ordered MoSe1.5Te0.5 (Pm), W_Mo (next to 2 Mo, 5 Se and 1 Te), 1 in 8 by r2SCAN meta-GGA -> density of states N(E) averaged over approximately E_F ± 0.4 eV 0.245 states/eV per atom